Simulation summary

H/Si(100)-(2×1) (1 H per dimer atom, then H → F at 6.8 nm⁻²), recoil ejection of F from the surface, outward normal impulse on an outermost fluorine atom bound to 1 surface silicon atom, recoil energy 6.914 eV, one trajectory in a 1.18 nm² simulation cell at 0 K by r2SCAN molecular dynamics → strongest attractive force pulling the fluorine atom back towards the surface 4.15 eV/Å, displacement of F along the outward surface normal at the maximum restoring force 0.53 angstrom, zenith angle of the direction of travel as the ejected F clears the surface 20 °, in-plane kinetic energy of F on leaving the surface 0.08 eV, kinetic energy Ek of the slab as the fluorine atom comes free of the surface 0.34 eV, largest substrate-atom displacement u_max at the instant the emitted F gets clear 0.46 angstrom
titanium-doped R3m InGaZnO4 with a dopant concentration of 1.4×10²¹ cm⁻³ (11.1% of the gallium sites), crystalline, Ga and Zn in distinct layers, ordered neutral dopants, lattice constants fixed at pristine r2SCAN values, SOC neglected by HSE06 on r2SCAN geometries (remark: this method missed its lab check) → Burstein–Moss shift of the undoped host at the same electron concentration in the rigid-band approximation 1.341 eV, rigid-band conductivity effective mass of the pure host at the same free-electron density 0.455 m_e, unscreened Drude plasma frequency of the pure host with equivalent rigid-band electron doping 2.03 eV
surface-bound BH on the (111) facet of copper, 0.9 nm² surface supercell by RPBE//rev-vdW-DF2 → average formation energy per adsorbate at a coverage of 1.1 nm⁻², relative to gas-phase BH3 and H2 -0.01 eV, average formation energy per adsorbate at a coverage of 6.7 nm⁻², relative to gas-phase BH3 and H2 -0.75 eV, average formation energy per adsorbate at a coverage of 11.1 nm⁻², relative to gas-phase BH3 and H2 -0.73 eV, average formation energy per adsorbate at a coverage of 15.5 nm⁻², relative to gas-phase BH3 and H2 -0.66 eV, average formation energy per adsorbate at a coverage of 18.9 nm⁻², relative to gas-phase BH3 and H2 -0.60 eV
o-ZrO2 (Pca2₁, polar) with 4.69% of O sites vacant and uncompensated, no applied stress, Zr32O61 model cell, single-domain crystal, axis convention: 1 the longest axis, 3 parallel to P on the fluorite-referenced branch by r2SCAN+rVV10 (remark: not checked against measurements) → piezoelectric modulus d33 -5.8 pm/V, piezoelectric modulus d31 -1.0 pm/V, piezoelectric modulus d32 -2.8 pm/V, piezoelectric modulus d15 -2.4 pm/V, piezoelectric modulus d24 8.0 pm/V, substrate-clamped piezoelectric response d33,f along c -7.17 pm/V
organosilicate glass (SiCOH) with CH3/Si = 2/3 (Si27C18O45H54 model), reaction Si-O + HBr → Si-Br + H-O of one molecule with one Si-O bond, initial state with the molecule next to one representative site: d(Si–O) = 1.62 Å, ∠Si–O–Si = 139°, attacked Si neighbors 4 O, leaving O neighbors 2 Si by r2SCAN+rVV10 (remark: the glass is a bond-switching model) → Bader effective charge of the Si being attacked 3.26 e, net atomic charge of the leaving O from Bader analysis -1.65 e, QTAIM charge of the molecule's Br atom -0.26 e, partial charge (Bader) on the transferred H 0.25 e
amorphous InGaZnO4 (cooled at 3 K/ps), O atom (neighbours Zn at 2.04 Å (which has 4 O), Zn at 2.07 Å (5 O), In at 2.13 Å (5 O), In at 2.13 Å (6 O); 2.55 Å from the defect) at interstitial H (charge 0; as H on metal; nearest metals Zn at 1.7 Å, In at 2.4 Å, Ga at 2.5 Å, Ga at 2.6 Å and In at 3.0 Å) by LAK on r2SCAN geometries (remark: a learned potential made the glass; this form is never the stable one in HSE06) → isotropic component of the ¹⁷O hyperfine tensor -17.9 MHz, smallest-magnitude principal value of the ¹⁷O hyperfine tensor -9.1 MHz, principal value of A(¹⁷O) with the second-largest magnitude -9.3 MHz, principal value of A(¹⁷O) with the largest magnitude -35.4 MHz
A-type lanthanum oxide, V(O), O site type: 4 × La at mean 2.39 Å, spin polarization 0 μB at q = +2 and 1 μB at q = +1, metastable minimum used for q = +1 by DD-r2SCAN (remark: such values missed their lab check) → vertical luminescence energy for conduction-band electron capture, initial defect charge +2 0.69 eV, optical ionization energy (vertical) for electron detrapping from charge +1 2.96 eV
amorphous multicomponent oxide with In, Ga and Zn cations in a mole ratio of 2:2:1, O atom (bonded to 3 In and 1 Ga at 1.87 to 2.28 Å), defect-free quenched configuration #3 by HSE06 on r2SCAN geometries (remark: such values missed their lab check; a learned potential made the glass) → C_Q(¹⁷O) -2.90 MHz
antipolar orthorhombic (Pbca) Hf0.5Zr0.5O2 with Ga on 6.25% of the cation sites and compensating vacancies on 1.56% of the O sites, clamped to the polar phase's (111) plane at -3% biaxial strain, in its own lowest orientation, one quasi-random Hf15Zr15Ga2O63 cell by r2SCAN+rVV10 → unit-cell volume per cation site 32.06 Å³, (σxx + σyy)/2 with z along the plane normal, tensile positive -12.1 GPa
the bcc W(110) / 3 atomic planes of N-terminated rock-salt TiN(111) / bcc W(110) junction, listed from the bottom up, matched at 10:9:10 surface cells, strained by up to 1.3%, close-packed rows parallel by r²SCAN (remark: this method missed its lab check; an idealized interface) → Wad between the TiN and the upper W 3.97 J/m²
regular Al-O bond near the interface between a-Al2O3 and the bixbyite-structure In2O3(001) beneath it, 0.4 Å into the amorphous Al2O3 from interface 1, total charge 0, reaction: Al-O + H2 → Al-H + H-O by HISS (remark: one path at one site in one model; the bonds that change differ from those named; not checked against measurements) → forward reaction barrier 1.35 eV, energy of the transition state relative to the final state 0.17 eV, energy change of the reaction (products minus reactants) 1.18 eV
the gas-phase reaction GaCl3(NH2Me) → GaCl3 + MeNH2 by ωB97M(2)//PBE0-D3(BJ) (remark: this method missed its lab check) → DH_298 (bond dissociation enthalpy) 149.0 kJ/mol
free-standing (100) slab of polar orthorhombic (Pca21) HfO2 with 12 cation layers, polar axis along c, clean surfaces by r2SCAN+rVV10 (remark: not checked against measurements) → polar displacement in the middle of the film as a fraction of the bulk value, along the bulk displacement direction 99 %, absolute in-plane polar displacement of the cations with respect to the anions at mid-film 0.283 angstrom, magnitude of the relative cation–anion displacement along the surface normal in the middle of the slab 0.000 angstrom
gas-phase dissociation Ni(CO)(PMe3) → Ni(PMe3) + CO by PBE0-D3(BJ)//ωB97X-D3(BJ) (remark: not checked against measurements; a ground state's spin is unsure) → D_0 2.31 eV
LaAlGe [I41md], r2SCAN structure by r2SCAN + Boltzmann transport with a constant relaxation time (remark: this method missed its lab check on Hall coefficients for a constant mean free path) → weak-field ordinary Hall coefficient at 295 K with the magnetic field along the a axis -7.11 ×10⁻¹⁰ m³/C, ordinary weak-field Hall coefficient at 295 K with the field along the c axis (negative for electron-like carriers) 85.0 ×10⁻¹⁰ m³/C, ordinary ⟨RH⟩ (295 K, B → 0, orientation average) 23.6 ×10⁻¹⁰ m³/C
H-terminated Si(001)-(2×1), reaction Si2H6(g) + H* → Si2H5* + H2(g) (exchange with a surface group; the molecule's Si atom gives one of its own H atoms to the leaving group, and takes the surface's) at a surface Ge atom next to Ge, surface cell area 2.36 nm² by transition-state theory on ωB97M-V//r2SCAN+rVV10 (remark: not checked against measurements) → log10 of the gas-surface reaction rate in s⁻¹ per free site at a reactant gas pressure of 1 Torr and 400 °C -10.3, log10 of the gas-surface reaction rate in s⁻¹ per free site at a reactant gas pressure of 1 Torr and 600 °C -7.1, log10 of the gas-surface reaction rate in s⁻¹ per free site at a reactant gas pressure of 1 Torr and 800 °C -4.9, log10 of the gas-surface reaction rate in s⁻¹ per free site at a reactant gas pressure of 1 Torr and 1000 °C -3.5, log10(k/s⁻¹) from the adsorbed state at 400 °C -3.1, log10(k/s⁻¹) from the adsorbed state at 600 °C 0.8
iPr-dad adsorbed on Co/Si-terminated CoSi(100) precovered with 15.4 Si per nm², 1.56 nm² cell, iPr-dad: 1,4-diisopropyl-1,4-diazabutadiene by rev-vdW-DF2 (remark: the surface itself rearranges; an adsorbed state may be short-lived; the layer is metastable) → q_ads (Bader) -2.60 e, adsorption-induced work function change -0.68 eV, highest-frequency harmonic mode of the adsorbate 3015 1/cm
gaseous ScH(vinyl)2, name: hydridodivinylscandium by B2GP-PLYP-D3(BJ)//ωB97X-D3(BJ) (remark: not checked against measurements) → vertical ionisation energy (VIE) 9.21 eV, adiabatic ionization energy (rearranged cation) 5.89 eV, VEA 0.12 eV, adiabatic electron affinity (anion optimises to a rearranged structure) 0.37 eV, VDE of the anion after isomerisation 0.71 eV
reaction OH* → H* + O* on Sc/Si-terminated ScSi(010) (axes c < a < b) by r2SCAN+rVV10//rev-vdW-DF2 (remark: not checked against measurements; the program warned about an electronic state) → reaction energy for separately adsorbed reactants and products -0.09 eV
W (110), bare, (cyclopentadienyl)tris(dimethylamido)hafnium adsorbed on a full inhibitor layer of methanesulfonic acid (bound by MeSO3H → CH3SO3* + ½ H2; 6.1 per nm²), 1.48 nm² surface unit cell by optB88-vdW//r2SCAN+rVV10 (remark: not checked against measurements) → energy change on adsorption of the intact molecule (negative if bound) -1.01 eV
polar orthorhombic Hf0.25Zr0.75O2 with Ce substituting for 6.25% of the cations, 0 GPa, Zr23Hf7Ce2O64 quasirandom supercell, single configuration, single domain, 1-axis on the long axis, 3-axis on the polarization vector as defined from cubic fluorite by HSE06 (remark: not checked against measurements) → elastic modulus C11 345 GPa, elastic modulus C22 401 GPa, elastic modulus C33 395 GPa, elastic modulus C23 133 GPa, elastic modulus C13 103 GPa, elastic modulus C12 136 GPa
antipolar orthorhombic Pbca ZrO2 with a neodymium cation fraction of 6.25% and a compensating oxygen-vacancy concentration of 1.56% of O sites, fully relaxed Zr30Nd2O63 supercell, one special quasi-random structure by PBEsol (remark: not checked against measurements) → smallest of the three pseudocubic lattice parameters 5.048 angstrom, bpc (apc ≤ bpc ≤ cpc) 5.110 angstrom, largest pseudocubic lattice parameter 5.269 angstrom
NiSi [Pnma], (102) surface, outer planes as cut: Si/Si/Ni/Si at depths of 0.0/0.1/0.3/0.4 Å, axes: 5.2 × 3.4 × 5.6 Å by optB88-vdW//rev-vdW-DF2 (remark: not checked against measurements) → surface energy γ (at mid-range chemical potentials) 2.3 J/m²
the gas-phase ligand exchange WOCl4 + SiH2Cl2 → WH(O)Cl3 + SiHCl3 by transition-state theory with Eckart tunneling on PW6B95-D3(BJ)//ωB97X-D3(BJ) (remark: not checked against measurements) → base-10 logarithm of the limiting high-pressure rate constant k∞ in cm³ molecule⁻¹ s⁻¹ at 100 °C -24.6, base-10 logarithm of the limiting high-pressure rate constant k∞ in cm³ molecule⁻¹ s⁻¹ at 200 °C -22.6, base-10 logarithm of the limiting high-pressure rate constant k∞ in cm³ molecule⁻¹ s⁻¹ at 300 °C -21.3, base-10 logarithm of the limiting high-pressure rate constant k∞ in cm³ molecule⁻¹ s⁻¹ at 400 °C -20.4